Computed values

tetragonal Zn4Sc5La(110) (P4/mmm, #123), thickness t = 7.0 Å by HSE06 → electronic density of states near the Fermi level (within about 0.2 eV) 0.880 states/eV per atom
monoclinic VMo3TeSSe6 (Pm, #6) by rev-vdW-DF2 → calculated band gap 0.00 eV